Calculations on substitutional Nb on the Pb site (NbPb) in clausthalite (lead selenide) with hybrid DFT (HSE06) (remark: spin-orbit coupling matters here, and is left out; less sure for a partly filled d or f shell; a charge may not be stable; this method missed its lab check) yield a (2+/3+) thermodynamic transition level above the valence band edge of 0.34 eV, a (2+/3+) thermodynamic transition level below the conduction band edge of 0.38 eV, a (+/2+) thermodynamic transition level above the valence band edge of 0.52 eV and a (+/2+) thermodynamic transition level below the conduction band edge of 0.20 eV.

Calculations on the H–W complex (H_i–W_Hf) in HZO (Pc, No. 7) (M_tot = 1 μ_B at q = -2, M_tot = 0 μ_B at q = -3, metastable state at q = -3) with DFT (r2SCAN) (remark: this method missed its lab check) yield a (3-/2-) thermodynamic transition level above the valence band edge of 4.46 eV and a (3-/2-) thermodynamic transition level below the conduction band edge of 0.01 eV.